{"compound": "free-standing (010) slab of monoclinic (P21/c) HfO2 with 6 cation layers", "system": "HCl uptake: 2 per 26 Å² per face", "method": "LDA on r2SCAN+rVV10 geometries", "remark": "not checked against measurements", "surface energy γ (mean of both faces, relative to the crystal and free HCl at 0 K) [J/m²]": -0.44, "relative energy ΔE taking the bulk m-phase (P21/c) and isolated HCl at 0 K as zero [meV per cation]": -121.2, "ΔE per adsorbed HCl with respect to the clean film (negative when adsorption is favored) [eV]": -1.788}
{"compound": "β-Si3N4", "space_group": "P63/m, #176", "system": "substitutional O impurity at the N site, 3-fold Si-coordinated N site, mean distance 1.73 Å, total magnetic moment 0 μB for q = +1 and 1 μB for q = 0", "method": "HSE", "remark": "one charge is never the lowest (negative U)", "offset ΔQ of the potential energy curve minima for charge states +1 and 0 [amu^½ Å]": 6.13, "maximum atomic displacement between charge states +1 and 0 [Å]": 1.10}
{"compound": "ZnInGaO4", "space_group": "R3m", "system": "Sn on Ga's site, ordered model, charge +1, no free-carrier scattering, 1e20 defects/cm³, 300 K, relaxation-time approximation", "method": "r2SCAN + T-matrix and Boltzmann transport", "remark": "this method missed its lab check on dopants that give free carriers; the defect's scattering is probably a little low; the real, disordered material conducts heat much less well", "phonon frequency at 50% thermal conductivity accumulation [THz]": 1.7, "phonon MFP at 50% thermal conductivity accumulation [nm]": 210}
{"compound": "aqueous conversion of [WO(C6H6O7)(OH)2] (distorted octahedral, singlet, ligand bound by 1 alcohol O and 2 carboxyl O, protonated at carboxyl O ×2) to [WO(C6H6O7)(OH)2(H2O)] (octahedral, singlet, ligand bound by 1 alcohol O and 1 carboxyl O, protonated at carboxyl O ×2)", "system": "balanced by liquid water; ligand, in any protonation state: citrate", "method": "ωB97M-V/SMD//B3LYP-D4 with no outer waters", "remark": "not checked against measurements", "standard ΔG at 25 °C [kJ mol⁻¹]": 24.3}
{"compound": "H-terminated Si(001)-(2×1)", "system": "band of the wag of GeH2 bonded to two Si (mixed with the twist of GeH2 bonded to two Si; one mode per cell) at the reacting site before the step H* + H* → H2(g) (with one atom from each of two neighbouring top atoms that aren't dimerised (SiH-H and GeH-H); each site atom also has an outer H), cell area 2.4 nm²", "method": "GGA-PBEsol", "ν̃_harm [cm⁻¹]": 562}
{"compound": "gaseous CFBr", "system": "name: bromofluoromethylene", "method": "PBE0-D3(BJ)//ωB97X-D3(BJ)", "remark": "not checked against measurements", "electron affinity (vertical) [eV]": 0.96, "EA (adiabatic) [eV]": 1.41, "anion vertical detachment energy [eV]": 2.01}
{"compound": "polar orthorhombic (Pca21) Hf0.5Zr0.5O2 with Sn on 6.25% of the cation sites and uncompensated vacancies on 3.12% of the O sites", "system": "stress-free, one quasi-random Hf15Zr15Sn2O62 cell, uniform polarization reversal with the polar and spacer layers swapping roles", "method": "HSE06 on r2SCAN+rVV10 geometries", "remark": "not checked against measurements", "ferroelectric switching energy barrier [meV per formula unit]": 62.0}
{"compound": "fluorinated (111) surface of cubic bixbyite Y2O3, 3.1 F atoms/nm²", "system": "reaction Y(hfac)* + 2 F* → Y vacancy + YF2(hfac)(g) at a top Y atom (originally bonded to 3 O and 3 F), 1.94 nm² surface cell", "method": "r2SCAN+rVV10", "remark": "not checked against measurements; a state may be metastable", "energy required for desorption of the etch product [eV]": 7.83}
{"compound": "bimolecular gas-phase exchange TaF5 + Si2H6 → TaHF4 + SiH3SiH2F", "method": "ωB97X-D3(BJ)", "ΔS‡(298 K, 1 bar) relative to separated reactants on the singlet surface [J/(mol K)]": -155.1, "ΔE_ZPE (singlet TS minus separated reactants) [kJ mol⁻¹]": 6.6}
{"compound": "amorphous SiO2 with an areal OH density of 4.1 groups/nm²", "system": "reaction O-H* + (O)2Si(SiCl3)Cl* → (O)3Si(SiCl3)* + HCl (later ligand exchange; following O-H* + Si2Cl6 → O-Si(SiCl3)Cl2* + HCl and then O-H* + O-Si(SiCl3)Cl2* → (O)2Si(SiCl3)Cl* + HCl; the grafted Si is bonded to two O of the surface; SiCl3 = trichlorosilyl), 1.45 nm² surface cell", "method": "r2SCAN+rVV10", "remark": "one patch of a glass that a learned potential made", "transition-state interatomic distance of the H–Cl bond made in the reaction [Å]": 1.78, "transition-state interatomic distance of the Si–O bond made in the reaction [Å]": 1.98, "R(O-H) in the transition-state geometry, bond broken [Å]": 1.05, "R(Si-Cl) in the transition-state geometry, bond broken [Å]": 2.80, "lower-bound estimate of the transition structure's imaginary frequency [cm⁻¹]": 98}
{"compound": "Mo(110) (clean surface)", "system": "Ru atom (in C8H10O2Ru; bonded to 6 C, and to 3 Mo of the surface) of the adsorbed product of the step Ru(dmbd)(CO)3 → Ru(dmbd)(CO)2* + CO* (dmbd = 2,3-dimethylbutadiene), surface coverage 0.89 nm⁻²", "method": "r2SCAN on r2SCAN+rVV10 geometries", "remark": "the product may have lower forms", "ground-state partial charge on Ru from Bader analysis [e]": 0.33, "Bader charge on core-ionised Ru, counting the hole's positive charge [e]": -0.01, "core-hole-induced increase in the adsorbate's Bader electron count (overestimates CT)": 1.00}
{"compound": "wurtzite-type GaN with zinc substituted on 16.7% and zirconium on 16.7% of the cation sites", "system": "(0001) film, equibiaxial strain -2%, one SQS realization, cell contents Ga32Zn8Zr8N48", "method": "LDA", "remark": "not checked against measurements", "piezoelectric coupling coefficient k_t^2 [%]": 4.7}
{"compound": "otherwise H-saturated Si(001)(2×1)", "system": "reaction AsH3(g) → AsH2* + H* (dissociative adsorption) at the two atoms of one dimer (bare Ge and bare Ge), 2.36 nm² surface cell", "method": "transition-state theory on ωB97M-V//r2SCAN+rVV10", "remark": "r2SCAN+rVV10 missed its lab check on barriers", "log10 of the rate coefficient in s⁻¹ for crossing the barrier out of the adsorbed state at 800 °C": 8.4, "log10 of the rate coefficient in s⁻¹ for crossing the barrier out of the adsorbed state at 1000 °C": 9.1}
{"compound": "Langmuir–Hinshelwood step cyclo[CH2CHCHCH2CHCHCHCH](a) + O(a) → cyclo[CH2CHCHCHCHCHCHCH](a) + OH(a) over Cu(111)", "method": "rev-vdW-DF2", "remark": "this method missed its lab check", "barrier height from the separately adsorbed reactants [eV]": 0.33}
{"compound": "HfO2 with the monoclinic P21/c structure, Er acceptors on 6.25% of the cation sublattice, O-site vacancies (1.56%) providing charge compensation", "system": "in-plane cell vectors of the polar phase's (001) plane scaled by 0% biaxial strain, own orientation of lowest energy, one special quasi-random Hf30Er2O63 cell", "method": "r2SCAN+rVV10", "remark": "not checked against measurements", "tr(ε^S)/3 (static, relative)": 16.9, "static ε^S_33 in the film frame, long axis along the normal and twofold axis in the plane": 14.6, "average high-frequency dielectric constant ε_∞": 4.54, "lowest principal static κ at fixed strain": 14.2, "intermediate principal component of the static permittivity tensor (clamped)": 18.0, "largest principal low-frequency dielectric constant, clamped (fixed strain)": 18.5}
{"compound": "In4AsP3", "space_group": "P-43m, #215", "system": "substitutional O impurity at the P site, ordered alloy", "method": "DD-RSH-CAM", "remark": "a charge may not be stable; this method missed its lab check", "(+/0) charge transition level above the VBM [eV]": 0.98, "donor ionization energy (+/0) [eV]": 0.19, "acceptor ionization energy (0/-) [eV]": 1.09, "(0/-) charge transition level below the CBM [eV]": 0.09}